Computed values

Task: estimate the r²SCAN+rVV10 result for a surface Hf atom (bonded to 5 O, and to O of the adsorbate; 2.9 Å below the adsorbate-free surface's top heavy atom) beside intact adsorbed Ti(OMe)4 on HfO$_2$ (amorphous, 6.7 surface OH per nm²) (at a coverage of 0.84/nm²) (remark: one small patch, and a learned potential made the glass; a bond of the surface opens).
Answer: shortest bond length Hf-O 1.99 Å, longest bond length Hf-O 2.13 Å and bond length Hf-O (to the adsorbate) 2.23 Å